Calculated properties

[PBEsol on HSE06 geometries] AlN, Os-for-Al substitution (Os_{Al}), charge -2, spin 3/2, about C3v symmetry, nucleus: Al with 4 N at 1.83 to 1.91 Å, 3.36 Å from the atom with the most spin, mean of 3 alike: quadrupole coupling eQVzz/h of ²⁷Al = -4.51 MHz, net spin on the atom (in its Voronoi cell) = 0.014 electrons